[AMSET without the carriers' screening of phonons (r2SCAN's bands fitted to HSE06's, with spin-orbit coupling)] MoTe2 (R3m): relative contribution of polar optical phonons to hole scattering in the pure crystal at 900 K = 35 %, p-type power factor anisotropy at 900 K (AMSET, best-axis peak over worst-axis value at the same doping) = 10.3, peak thermoelectric power factor (PF) for holes along the most favorable axis calculated with AMSET at 900 K = 128.6 μW/(cm K²), σ (p = 10¹⁹ cm⁻³, 900 K, AMSET) = 25 S/cm, hole drift mobility μ computed using AMSET at a carrier density of 10¹⁹ cm⁻³ and 900 K = 15 cm² V⁻¹ s⁻¹
[AMSET without the carriers' screening of phonons (r2SCAN's bands fitted to HSE06's, with spin-orbit coupling)] ZnMg₂BN₃ (#194): relative contribution of polar optical phonons to hole scattering in the pure crystal at 900 K = 96 %, p-type power factor anisotropy at 900 K (AMSET, best-axis peak over worst-axis value at the same doping) = 1000, peak thermoelectric power factor (PF) for holes along the most favorable axis calculated with AMSET at 900 K = 13.2 μW/(cm K²), σ (p = 10¹⁹ cm⁻³, 900 K, AMSET) = 7 S/cm, hole drift mobility μ computed using AMSET at a carrier density of 10¹⁹ cm⁻³ and 900 K = 5 cm² V⁻¹ s⁻¹
[AMSET without the carriers' screening of phonons (r2SCAN's bands fitted to HSE06's, with spin-orbit coupling)] TiGeO₄ (#65): relative contribution of polar optical phonons to hole scattering in the pure crystal at 900 K = 100 %, p-type power factor anisotropy at 900 K (AMSET, best-axis peak over worst-axis value at the same doping) = 1.5, peak thermoelectric power factor (PF) for holes along the most favorable axis calculated with AMSET at 900 K = 3.6 μW/(cm K²), σ (p = 10¹⁹ cm⁻³, 900 K, AMSET) = 2 S/cm, hole drift mobility μ computed using AMSET at a carrier density of 10¹⁹ cm⁻³ and 900 K = 1 cm² V⁻¹ s⁻¹
[AMSET without the carriers' screening of phonons (r2SCAN's bands fitted to HSE06's, with spin-orbit coupling)] Zn₃MgO₄ (#8): relative contribution of polar optical phonons to hole scattering in the pure crystal at 900 K = 91 %, p-type power factor anisotropy at 900 K (AMSET, best-axis peak over worst-axis value at the same doping) = 2.1, peak thermoelectric power factor (PF) for holes along the most favorable axis calculated with AMSET at 900 K = 8.7 μW/(cm K²), σ (p = 10¹⁹ cm⁻³, 900 K, AMSET) = 1 S/cm, hole drift mobility μ computed using AMSET at a carrier density of 10¹⁹ cm⁻³ and 900 K = 1 cm² V⁻¹ s⁻¹
[AMSET without the carriers' screening of phonons (r2SCAN's bands fitted to HSE06's, with spin-orbit coupling)] CaSrSi (#62): relative contribution of polar optical phonons to hole scattering in the pure crystal at 900 K = 88 %, p-type power factor anisotropy at 900 K (AMSET, best-axis peak over worst-axis value at the same doping) = 5.6, peak thermoelectric power factor (PF) for holes along the most favorable axis calculated with AMSET at 900 K = 11.1 μW/(cm K²), σ (p = 10¹⁹ cm⁻³, 900 K, AMSET) = 7 S/cm, hole drift mobility μ computed using AMSET at a carrier density of 10¹⁹ cm⁻³ and 900 K = 5 cm² V⁻¹ s⁻¹
[AMSET without the carriers' screening of phonons (r2SCAN's bands fitted to HSE06's, with spin-orbit coupling)] cotunnite-type BaH₂: relative contribution of polar optical phonons to hole scattering in the pure crystal at 900 K = 90 %, p-type power factor anisotropy at 900 K (AMSET, best-axis peak over worst-axis value at the same doping) = 3.4, peak thermoelectric power factor (PF) for holes along the most favorable axis calculated with AMSET at 900 K = 6.0 μW/(cm K²), σ (p = 10¹⁹ cm⁻³, 900 K, AMSET) = 4 S/cm, hole drift mobility μ computed using AMSET at a carrier density of 10¹⁹ cm⁻³ and 900 K = 2 cm² V⁻¹ s⁻¹
[AMSET without the carriers' screening of phonons (r2SCAN's bands fitted to HSE06's, with spin-orbit coupling)] NbI2Cl2 (Immm): relative contribution of polar optical phonons to hole scattering in the pure crystal at 900 K = 95 %, p-type power factor anisotropy at 900 K (AMSET, best-axis peak over worst-axis value at the same doping) = 1.8, peak thermoelectric power factor (PF) for holes along the most favorable axis calculated with AMSET at 900 K = 3.6 μW/(cm K²), σ (p = 10¹⁹ cm⁻³, 900 K, AMSET) = 1 S/cm, hole drift mobility μ computed using AMSET at a carrier density of 10¹⁹ cm⁻³ and 900 K = 0.0 cm² V⁻¹ s⁻¹
[AMSET without the carriers' screening of phonons (r2SCAN's bands fitted to HSE06's, with spin-orbit coupling)] Sr₃BO₃As (#194): relative contribution of polar optical phonons to hole scattering in the pure crystal at 900 K = 94 %, p-type power factor anisotropy at 900 K (AMSET, best-axis peak over worst-axis value at the same doping) = 8.9, peak thermoelectric power factor (PF) for holes along the most favorable axis calculated with AMSET at 900 K = 8.1 μW/(cm K²), σ (p = 10¹⁹ cm⁻³, 900 K, AMSET) = 1 S/cm, hole drift mobility μ computed using AMSET at a carrier density of 10¹⁹ cm⁻³ and 900 K = 1 cm² V⁻¹ s⁻¹
[AMSET without the carriers' screening of phonons (r2SCAN's bands fitted to HSE06's, with spin-orbit coupling)] CaRbAs (#129): relative contribution of polar optical phonons to hole scattering in the pure crystal at 900 K = 91 %, p-type power factor anisotropy at 900 K (AMSET, best-axis peak over worst-axis value at the same doping) = 2.8, peak thermoelectric power factor (PF) for holes along the most favorable axis calculated with AMSET at 900 K = 2.0 μW/(cm K²), σ (p = 10¹⁹ cm⁻³, 900 K, AMSET) = 0.00 S/cm, hole drift mobility μ computed using AMSET at a carrier density of 10¹⁹ cm⁻³ and 900 K = 0.0 cm² V⁻¹ s⁻¹
[AMSET without the carriers' screening of phonons (r2SCAN's bands fitted to HSE06's, with spin-orbit coupling)] MgSnP2 (I-42d): relative contribution of polar optical phonons to hole scattering in the pure crystal at 900 K = 86 %, p-type power factor anisotropy at 900 K (AMSET, best-axis peak over worst-axis value at the same doping) = 1.1, peak thermoelectric power factor (PF) for holes along the most favorable axis calculated with AMSET at 900 K = 33.1 μW/(cm K²), σ (p = 10¹⁹ cm⁻³, 900 K, AMSET) = 22 S/cm, hole drift mobility μ computed using AMSET at a carrier density of 10¹⁹ cm⁻³ and 900 K = 14 cm² V⁻¹ s⁻¹
[AMSET without the carriers' screening of phonons (r2SCAN's bands fitted to HSE06's, with spin-orbit coupling)] ZrGe2O6 (P-31m): relative contribution of polar optical phonons to hole scattering in the pure crystal at 900 K = 95 %, p-type power factor anisotropy at 900 K (AMSET, best-axis peak over worst-axis value at the same doping) = 2.5, peak thermoelectric power factor (PF) for holes along the most favorable axis calculated with AMSET at 900 K = 7.1 μW/(cm K²), σ (p = 10¹⁹ cm⁻³, 900 K, AMSET) = 1 S/cm, hole drift mobility μ computed using AMSET at a carrier density of 10¹⁹ cm⁻³ and 900 K = 1 cm² V⁻¹ s⁻¹
[AMSET without the carriers' screening of phonons (r2SCAN's bands fitted to HSE06's, with spin-orbit coupling)] orthorhombic SrH₂: relative contribution of polar optical phonons to hole scattering in the pure crystal at 900 K = 89 %, p-type power factor anisotropy at 900 K (AMSET, best-axis peak over worst-axis value at the same doping) = 1.9, peak thermoelectric power factor (PF) for holes along the most favorable axis calculated with AMSET at 900 K = 5.6 μW/(cm K²), σ (p = 10¹⁹ cm⁻³, 900 K, AMSET) = 2 S/cm, hole drift mobility μ computed using AMSET at a carrier density of 10¹⁹ cm⁻³ and 900 K = 2 cm² V⁻¹ s⁻¹